First-principles data

MgHfAs2, (11-20) film, about 8 Å thick (on the ordered crystal's own axes), with P for the outermost As / DFT-LDA / work function 4.4 eV
Cu₂YAs₂ [P3̄m1], (112̄0)-oriented surface, 4.0 Å film / N12 (remark: doubtful: it includes the strain energy of another functional's geometry) / surface energy 0.8 J/m2
MgAg2Sn [P4/mmm], In substituting for Sn, 1 in 8 / TM / density of states within about 0.4 eV of the Fermi level 0.294 states/eV per atom
Sb4S3SeTe2 [Cm], Si substituting for Sb (next to 6 Te), 1 in 12 / r²SCAN+D3(BJ) / substitution energy 0.6 eV
Cd₂MgSSe₂ [Cmc2₁], (010)-oriented surface, 3.6 Å film / TASK / electron affinity 2.2 eV
Zr3N4 [R-3m], (11-20) surface, 3.4 Å film / DFT (r2SCAN) / ionization energy 4.3 eV
boron monoselenide (BSe) [Fmm2], two-dimensional crystal, 2 layers / HISS (remark: doubtful: the result may owe much to the strain of another method's geometry) / calculated band gap 3.6 eV
LaMnFeSi2 [I-4m2], neutral Fe-on-Si antisite, 25-atom cell / DFT (PBEsol) / density of states within about 0.4 eV of the Fermi level 0.849 states/eV per atom / spin polarisation near the Fermi level -15.83 % / net spin moment of the cell 12.67 μB / largest spin moment on one atom 2.078 μB
Zr5SSe9 [Cm] / r²SCAN+D3(BJ) / density 5.251 g/cm³ / mean distance to the nearest neighbour 2.661 Å / lattice constant a 32.66 Å / lattice constant b 3.776 Å / lattice constant c 6.147 Å / β of the conventional cell 90.07 °
CuAgYLa [P4mm] / DFT (PBEsol) (remark: doubtful) / mean Fermi velocity 3.763 10⁵ m/s
Pt₂YCa [P4/mmm], Pt_Y⁰, 32-atom cell / DFT (PBEsol) / density of states within about 0.4 eV of the Fermi level 0.393 states/eV per atom
HfCuTlS₃ [Cmcm], (110)-oriented surface, 3.5 Å film / PET-OMAD-S (machine-learned potential) / surface energy 0.8 J/m2